DFT results

compound	space group	functional	result
CdGe2S4	No. 82	r²SCAN+rVV10	net spin moment 0.00 μ_B/atom
Na2PtAs2	P4/mbm	DFT-r2SCAN	ΔEf -0.59 eV atom⁻¹
CsAsO2	No. 12	r²SCAN+rVV10	net spin moment 0.00 μ_B/atom
ZrCuGe2	No. 129	DFT-r2SCAN	net spin moment 0.00 μ_B/atom